First-principles data

At the HSE06 hybrid DFT level, Ga4AgCu3O8 in #166 shows an atomic volume of 11.2 Å3/atom.

According to r2SCAN meta-GGA, TaMn2Si in Fm-3m has a length of lattice vector a of 5.830 Å.

At the DFT (PBEsol) level, neutral Zn(In) (site 2 of 2) in ZnInBr3 in #1 (supercell size: 30 atoms) (remark: doubtful: differences from other cells or methods may come from unequal k-meshes, smearings or other settings) shows a largest local magnetic moment (spin contribution) of 0.368 μB.

According to MS1, Ni(Pt) (site 1 of 4) in GaPt9V2 in #123 (x_Ni = 11.1%) has an average DOS within approximately ±0.4 eV of the Fermi level of 0.632 states/eV per atom, a spin polarisation of the electronic states near the Fermi level of 24.78 %, a total spin moment m_s of the cell of 3.464 μB and a largest local magnetic moment (spin contribution) of 1.330 μB.

At the SevenNet-0 (machine-learned potential) level, NiPt2Si4(11-20) surface in #166 (3.8 Å slab) shows a surface energy per unit area of 0.96 J/m^2.

At the PET-OMat-S (machine-learned potential) level, neutral v(S) in Cu2Cs2SSe in #38 (vs. pure elements, 36 atoms/cell) shows a ΔE_f of 3.43 eV.

According to optB88-vdW, NiCo4WSi9 in #160 has an average DOS within approximately ±0.4 eV of the Fermi level of 0.321 states/eV per atom.

According to r2SCAN+D3(BJ), O substituting for C (next to 3 Hf and 3 Zr) in Hf3ZrC2N2 in R3m (1 in 8) has a substitution energy E_sub of -2.97 eV.

According to HSE06 hybrid DFT, Sr2OTe(010) surface in #63 (14.6 Å slab) has a calculated VBM–CBM gap of 1.39 eV.

At the SOGGA11 level, neutral v(Hf) in Ti2ZrHfAs2 in #107 (vs. pure elements, 30 atoms/cell) (remark: doubtful: it includes the strain energy of another functional's geometry) shows a ΔE_f of 2.78 eV.

According to HSE06 hybrid DFT, Ge(Sb) (3-fold site) in BaSb3 in #12 (1 of 24 replaced) has a substitution energy E_sub of 0.37 eV.

According to r2SCAN meta-GGA, Ag2ZnSiS4 in Pmn21 has an atomic volume of 20.8 Å3/atom.

At the HSE06 hybrid DFT level, Pb(In) in Ga4In2As3Sb3 in #157 (1 of 6 replaced) shows a calculated E_LUMO − E_HOMO of 0.000 eV.

At the MN15 level, neutral v(As) (site 2 of 3) in Ga7P2As5 in #119 (supercell size: 28 atoms) (remark: doubtful: a missing or small moment may come from starting with too little spin, or none) shows a calculated largest energy gap near the Fermi level of 0.492 eV, a calculated E_LUMO − E_HOMO of 0.000 eV, a total spin moment m_s of the cell of 0.000 μB and a largest local magnetic moment (spin contribution) of 0.000 μB.

At the r2SCAN meta-GGA level, CdK2Cl4 in #12 (remark: doubtful) shows a hole conductivity effective mass (directional harmonic mean) of 1.416 mₑ.

According to HSE12s, Li4NaNBr2(11-20) surface in #166 (5.7 Å slab) has a conduction band minimum below the vacuum level of 1.59 eV.